First-principles data

A Ga atom (with a share of the trapped electrons; neighbours O at 1.81, 1.83 and 1.96 Å; nearest metal Ga at 2.60 Å; 1.56 Å from the defect) at an O vacancy (charge 0; the missing O was bonded to 2 Ga and 1 Zn; nearest metals Ga at 1.6 Å, Ga at 1.6 Å, Zn at 2.0 Å, Zn at 3.8 Å and In at 3.8 Å) in amorphous form of InGaZnO4 was studied in LAK on r2SCAN geometries (remark: such values missed their lab check; a learned potential made the glass), where its NQCC C_Q for Ga-71 equals 25.7 MHz and its EFG asymmetry parameter η equals 0.35.